First-principles data

Task: estimate the r2SCAN+rVV10 result for triclinic C$_{9}$H$_{8}$BrNO$_{2}$ (#2).
Answer: number of electrons in occupied 2p states per N atom 1.9, VBM-referenced center of mass of the occupied N 2p partial DOS -7.84 eV, number of electrons in occupied 4p states per Br atom 5.0 and VBM-referenced center of mass of the occupied Br 4p partial DOS -2.22 eV